Computed values

ordered PuSe$_{0.25}$S$_{0.75}$ in Pm$\bar{3}$m, (001) plane strained biaxially by +2.4%, remaining dimensions unchanged | HSEsol | magnetic moment: 2.95 μB/atom
VSnSe$_2$Te$_2$ in P2/m | rVV10 (remark: not the ground state) | magnetic moment: 0.15 μB/atom
FeSnAl in I4mm | r²SCAN | magnetic moment: 0.33 μB/atom
Ti3PtO in Pm-3m | HSE06 (remark: doubtful) | magnetic moment: 0.18 μB/atom